{"formula": "beta-ditantalum nitride", "xc": "r²SCAN", "average phonon frequency of the Ta atoms [cm^-1]": 155, "average phonon frequency of the N atoms [cm^-1]": 576}
{"formula": "SrCoIrO6", "sg": "P312", "xc": "r²SCAN+U", "vib. free energy (50 K) [meV per atom]": 68, "vib. free energy (100 K) [meV per atom]": 66, "vib. free energy (200 K) [meV per atom]": 56, "vib. free energy (298 K) [meV per atom]": 40, "vib. free energy (600 K) [meV per atom]": -47, "vib. free energy (1000 K) [meV per atom]": -218}